DFT results

Calculations on K2PtS2 [Immm] with r2SCAN yield a hole mass (along a) of 0.76 m_e and a hole mass (along b) of 2.2 m_e.
With r2SCAN, we obtain for ScNiRu [Imma, no. 74] a mean Bader charge (Sc) of 1.55 e, a mean Bader charge (Ni) of -0.57 e and a mean Bader charge (Ru) of -0.98 e.
With r2SCAN+rVV10, we obtain for SrIn2As [Amm2, no. 38] an electrons per atom (filled shells, In 5s) of 1.4, a band centre from the Fermi level (filled shells, In 5s) of -5.00 eV, an electrons per atom (filled shells, In 5p) of 1.9, an electrons per atom (filled shells, As 4s) of 1.7, a band centre from the Fermi level (filled shells, As 4s) of -10.63 eV and an electrons per atom (filled shells, As 4p) of 4.1.
With r2SCAN, we obtain for MgRhF6 [R-3, no. 148] a bulk modulus of 34 GPa.
With r2SCAN+rVV10, we obtain for BaCaAu4Bi2 [R-3m, no. 166] an interband ε2 (0.5 eV) of 75, an interband ε2 (0.75 eV) of 50, an interband ε2 (1 eV) of 33, an interband ε2 (1.25 eV) of 27, an interband ε2 (1.5 eV) of 19 and an interband ε2 (2 eV) of 14.
Calculations on TlPbSbBr6 [P-31c] with r2SCAN+rVV10 yield a nearest neighbours (Sb–Br) of 2.82 Å, a nearest neighbours (Pb–Br) of 3.02 Å and a nearest neighbours (Tl–Br) of 3.25 Å.
Calculations on Sr3Pt7Cu2 [R-3m, no. 166] with r2SCAN yield a states at the Fermi level per eV per atom of its element (Sr 4d) of 0.16, a states at the Fermi level per eV per atom of its element (Pt 5d) of 0.54 and a states at the Fermi level per eV per atom of its element (Cu 3d) of 0.19.
Calculations on ZnPtTeO6 [P-31c, no. 163] with r2SCAN yield an electron effective mass of 0.41 m_e.
With r2SCAN, we obtain for Hf4GaC2Sb [P-6m2, no. 187] a states at Fermi level with spin-orbit coupling of 0.36 per eV per atom.
With r2SCAN, we obtain for NbZn [P4/mmm] a unscreened plasma energy of free electrons of 5.82 eV, a least unscreened plasma energy over polarisations of 3.53 eV, a lowest plasmon of 5.44 eV, a sunlight absorbed by an opaque piece of 41 %, a daylight through a 10 nm film of 22 % and a width of hyperbolic range of 0.00 eV.
With r2SCAN, we obtain for YPd2Ga [P63/mmc] a nearest neighbours (Pd–Ga) of 2.62 Å and a nearest neighbours (Y–Pd) of 2.95 Å.
With r2SCAN, we obtain for ScPdAu4 [C2/m, no. 12] an absorption of a small sphere in water (400 to 700 nm) of 15 μm²/μm³ and an absorption of a small sphere in water (700 to 1350 nm) of 5.4 μm²/μm³.
Calculations on NiRh6Cu [C2/m] with r2SCAN yield a site moments (Ni) of 0.93 μB and a site moments (Cu) of 0.05 μB.
Calculations on FeRhPtCu [F-43m, no. 216] with r2SCAN yield a magnetisation of 0.97 T and a spin polarisation at Fermi level of -22 %.
Calculations on La2MnAgN [P4/mmm] with r2SCAN yield an interband ε2 (0.5 eV) of 30, an interband ε2 (0.75 eV) of 39, an interband ε2 (1 eV) of 30, an interband ε2 (1.25 eV) of 16, an interband ε2 (1.5 eV) of 13 and an interband ε2 (2 eV) of 14.
Calculations on LaRuRhB2 [F222] with r2SCAN yield a states at the Fermi level per eV per atom of its element (La 5d) of 0.33, a states at the Fermi level per eV per atom of its element (La 4f) of 0.051, a states at the Fermi level per eV per atom of its element (Ru 4d) of 0.26, a states at the Fermi level per eV per atom of its element (Rh 4d) of 0.20 and a states at the Fermi level per eV per atom of its element (B 2p) of 0.14.